We ran r²SCAN+rVV10 on a surface Ni atom (bonded to 4 Si, and to C and Ni of the adsorbate; 0.3 Å above the adsorbate-free surface's top heavy atom) beside reacted Ni(CO)4 (split into C3NiO3 (on Ni and Si) and CO (on Ni)) on bare NiSi(010), in the setting Pnma, whose b is the shortest axis (coverage 0.89 per nm²) (remark: the thin slab distorts; the surface is metastable, as it has a lower form; other products may be lower) and found that its length of the shortest nickel–silicon bond is 2.30 Å, its longest Ni–Si bond is 2.35 Å, its bond length between surface Ni and adsorbate C is 1.86 Å and its distance from Ni to the bonded Ni atom of the adsorbate is 2.43 Å.